Computed values

We ran r²SCAN on the (103) BaMg2P2 surface [I4/mmm] (Mg termination above P) and found that its tensile surface stress τ averaged over in-plane directions is 1.1 N/m.
We ran r²SCAN on the (110) Au4Al surface [P213] (Au termination above Au, Au, Au and AuAl) and found that its tensile surface stress τ averaged over in-plane directions is 0.8 N/m.
We ran r²SCAN on the (1-21) Co13Ir2 surface [P-1] (Co13Ir2 termination above Co13Ir2) and found that its tensile surface stress τ averaged over in-plane directions is 3.3 N/m.
We ran r²SCAN on the (001) La5Sn3O surface [I4/mcm] (half a layer of SnO termination above 2 La) and found that its tensile surface stress τ averaged over in-plane directions is 0.0 N/m.
When the (10-110) surface of TlSmSe2 [R-3m] (ending in Se over TlSm) is calculated with r2SCAN+rVV10 (remark: 4f levels left out), the tensile surface stress τ averaged over in-plane directions is 0.3 N/m.
When the (10-1) YSc2In3Se6 surface [C2/m] (2 Se termination above Se) is calculated with r2SCAN+rVV10, the tensile surface stress τ averaged over in-plane directions is 0.4 N/m.
When the (100) Ti2NbP surface [Cmcm] (Ti2NbP termination above Ti2NbP) is calculated with r²SCAN, the tensile surface stress τ averaged over in-plane directions is 2.4 N/m.
We ran r²SCAN on the (101) CuSnSbS4 surface [Imma] (half a layer of Sb termination above Cu) and found that its tensile surface stress τ averaged over in-plane directions is 0.5 N/m.